Calculations on the reaction Zr-O + H2O → Zr-OH + H-O of one molecule with one Zr-O bond in amorphous Zr2Al2O7 (at one 2.28 Å bond picked as typical, with the attacked Zr bonded to 8 O, and the leaving O to 2 Al and 2 Zr at angles of 99°, 102° and 135° to the bond, in the product) with r2SCAN+rVV10 (remark: a learned potential made the glass; other bonds change too; the attacked bond doesn't fully break) yield an internuclear distance r between the attacked zirconium and the leaving oxygen of 2.29 Å, a separation between the Zr under attack and the incoming molecule's O of 2.11 Å, an O(molecule)–H(transferred) distance of 2.39 Å and an interatomic distance between the departing O and the migrating H of 1.04 Å.